First-principles data

When O⁻ formation from gaseous MoO2Cl by electron-induced ion-pair dissociation, leaving MoOCl⁺ is calculated with CCSD(T)//ωB97X-D3(BJ) (remark: not checked against measurements; some of this molecule's thresholds have a large triples correction), the thermochemical onset at 0 K is 13.28 eV. When an inhibitor layer of phenylphosphonic acid (bound by PhPO3H2 + OH* → PC6H6O3* + H2O) on methyl-terminated amorphous SiO2 with residual OH (2.8 Si-CH3 and 1.4 OH per nm²), a model of SiOCH (supercell area of 1.45 nm²) is calculated with rev-vdW-DF2//r²SCAN+rVV10 (remark: r2SCAN+rVV10 missed its lab check on layers' densities and losses; another form might fill its gaps; one patch of a glass that a learned potential made; the slab may have a lower form; this layer may not form), the θ_sat, until sites run out or further molecules gain over 0.6 eV less than the first is 0.7 molecules per nm². We ran r²SCAN-D4//ωB97X-D3(BJ) on the gas-phase ion-pair formation e⁻ + GaMe2(PH3) → GaMe(PH3)⁺ + CH3⁻ + e⁻ (remark: not checked against measurements) and found that its thermochemical onset at 0 K is 8.56 eV. We ran transition-state theory on optB88-vdW//r²SCAN+rVV10 on GaCl3 adsorbed on a full inhibitor layer of aniline (bound by aniline → C6H6N* + ½ H2; 2.6 per nm²) on clean molybdenum (110) surface (10 Pa gas pressure, 1.54 nm² cell) (remark: not checked against measurements; with estimated vibrations) and found that its log10 of the equilibrium fractional coverage of the molecular (non-dissociated) precursor state at 250 °C, ignoring its reactions is -0.2.